1. InGaZnO$_4$ in the amorphous phase, Zn atom (bonded to 4 O; to 5 O without the defect; 1.84 Å from the defect) at an O vacancy (charge 0; the missing O was bonded to 2 In and 2 Zn; nearest metals In at 1.4 Å, Zn at 1.8 Å, In at 2.4 Å, Zn at 2.8 Å and In at 3.8 Å): LAK on r2SCAN geometries (remark: such values missed their lab check; a learned potential made the glass) quadrupole coupling C_Q of ⁶⁷Zn 17.3 MHz
2. amorphous In-Ga-Zn oxide (In:Ga:Zn = 1:3:2), Zn atom (bonded to 5 O; 3.66 Å from the defect) at an O vacancy (charge 0; the missing O was bonded to 3 Ga; nearest metals Ga at 1.4 Å, Ga at 1.6 Å, Ga at 3.3 Å, Zn at 3.3 Å and Zn at 3.3 Å): LAK on r2SCAN geometries (remark: such values missed their lab check; a learned potential made the glass) quadrupole coupling C_Q of ⁶⁷Zn 14.9 MHz